amorphous Si2N2O with 1.7 NH2, 3.4 OH and 3.4 NH per nm², after replacing 3.4 OH per nm² by Br, in-plane supercell area: 1.18 nm2 by HSE06//r2SCAN+rVV10 (remark: one patch of a glass that a learned potential made; the starting surface has a lower form) -> E_vac(modified) − E_vac(unmodified), each relative to the potential deep in the slab 0.24 eV
initially bare tetragonal SrTiO3(001), SrO-ended, after replacing 2.5 O per nm² by 2 Cl each, 1.21 nm² cell by RPBE//r2SCAN+rVV10 (remark: a rebuilt layer, which a real surface needn't reach) -> E_vac(modified) − E_vac(unmodified), each relative to the potential deep in the slab 2.87 eV
initially bare rutile SnO2(110), after replacing 4.7 O per nm² by S, 1.29 nm² cell by rev-vdW-DF2//r2SCAN+rVV10 (remark: sensitive to the slab's thickness) -> E_vac(modified) − E_vac(unmodified), each relative to the potential deep in the slab -0.49 eV
H-covered 4H-SiC(000-1) face (H:C = 1:1 in the top layer) after 3.1 H per nm² are replaced by Cl, in-plane supercell area: 0.98 nm2 by RPBE//r2SCAN+rVV10 (remark: on the hexagonally stacked one of this polytype's two terraces; r2SCAN+rVV10 missed its lab check on level shifts) -> E_vac(modified) − E_vac(unmodified), each relative to the potential deep in the slab 1.23 eV
Br-covered Si(111) at 1.3 Br atoms/nm², starting from the clean (2×2) reconstruction with adatoms and rest atoms, in-plane supercell area: 1.53 nm2 by RPBE//r2SCAN+rVV10 (remark: r2SCAN+rVV10 missed its lab check on level shifts) -> E_vac(modified) − E_vac(unmodified), each relative to the potential deep in the slab 0.15 eV
H-terminated Ge(111) (one H per top Ge) with 21.7 O per nm² adsorbed, in-plane supercell area: 1.25 nm2 by HSE06//r2SCAN+rVV10 (remark: a rebuilt layer, which a real surface needn't reach; r2SCAN+rVV10 missed its lab check on level shifts) -> E_vac(modified) − E_vac(unmodified), each relative to the potential deep in the slab 1.60 eV
a rearranged form of fluorinated hexagonal La2O3(0001), with F, after adsorbing 1.7 HF per nm², 1.20 nm² cell by HSE06//r2SCAN+rVV10 (remark: a rebuilt layer, which a real surface needn't reach) -> E_vac(modified) − E_vac(unmodified), each relative to the potential deep in the slab 0.08 eV
initially unmodified, bare monoclinic WO3(001) in which 1.8 O per square nanometre have each given way to 2 Cl, in-plane supercell area: 1.08 nm2 by r2SCAN+rVV10 -> E_vac(modified) − E_vac(unmodified), each relative to the potential deep in the slab 0.38 eV
α-quartz SiO2(10-10) with 7.6 vicinal silanols per nm², after replacing 7.6 OH per nm² by F, in-plane supercell area: 1.31 nm2 by RPBE//r2SCAN+rVV10 -> E_vac(modified) − E_vac(unmodified), each relative to the potential deep in the slab 0.86 eV
OH/H-terminated AlN(10-10) (OH on every top Al, H on every top N) with 6.5 HCl nm⁻² adsorbed, in-plane supercell area: 0.93 nm2 by HSE06//r2SCAN+rVV10 (remark: a rebuilt layer, which a real surface needn't reach; the starting surface has a lower form) -> E_vac(modified) − E_vac(unmodified), each relative to the potential deep in the slab -0.82 eV
rearranged NH2/NH-terminated amorphous Si3N4 after adsorption of 3.4 HF/nm², in-plane supercell area: 1.16 nm2 by RPBE//r2SCAN+rVV10 (remark: a rebuilt layer, which a real surface needn't reach; one patch of a glass that a learned potential made; the starting surface has a lower form) -> E_vac(modified) − E_vac(unmodified), each relative to the potential deep in the slab -0.14 eV
GaN(0001) with 5.7 × 10¹⁴ HCl/cm² adsorbed on an initial termination of 75% Ga–OH and 25% Ga–H2O, in-plane supercell area: 1.05 nm2 by HSE06//r2SCAN+rVV10 (remark: a rebuilt layer, which a real surface needn't reach; the polar slab has an unscreened field; the starting surface has a lower form) -> E_vac(modified) − E_vac(unmodified), each relative to the potential deep in the slab 1.42 eV